First-principles data

Calculations on W2MoSi6 in Immm with DFT-LDA (remark: doubtful: it includes the strain energy of another functional's geometry) yield a formation energy per atom of -0.48 eV/atom.